tetragonal MgAu2Al in P4/mmm, no. 123 by r²SCAN => E_f -0.47 eV/atom